First-principles data

1. F₂(HO)Si–OCH₃: CCSD(T) at the basis limit Si-O bond energy 5.549 eV
2. F₂(HO)Si–OCF₃: CCSD(T) at the basis limit Si-O bond energy 6.017 eV, reaction energy with an F atom -1.176 eV, reaction energy with a CF radical -2.428 eV
3. H₃Si–OSiH₃: CCSD(T) at the basis limit Si-O bond energy 5.621 eV, reaction energy with an F atom -0.909 eV, reaction energy with a CF radical -1.785 eV